First-principles data

According to r2SCANh, orthorhombic AlGa₂InP₂As₂ (Fmm2, orthorhombic) has a mixing enthalpy with respect to Fmm2 Ga₃AlP₂As₂ and Fmm2 In₃AlP₂As₂ of 10.29 meV/atom.